First-principles data

Compound	Space group	Case	measured	Theory	Lattice constant a [Å]	Unit cell dimension c [Å]	Crystallographic density Dx [g/cm^3]	Average nearest-neighbor distance ⟨dNN⟩ [Å]	Shortest bond length from O to its first coordination sphere [Å]	Maximum first-shell O–neighbour separation r_max [Å]
anti-CdI2-type Ti2O	P-3m1	-1.5% biaxial strain in the (0001) plane	unstrained Ti2O (hexagonal, P-3m1): a = 2.959, c = 4.845 Å, density = 5 g/cm³ (X-ray density)	PBE	2.935	4.859	5.119	2.141	2.141	2.141